reaction C2H4* → 2 CH2* on Sc/Si-terminated ScSi(010) (axes c < a < b) by RPBE//rev-vdW-DF2 (remark: not checked against measurements; the program warned about an electronic state) => energy of reaction with all species adsorbed separately 1.01 eV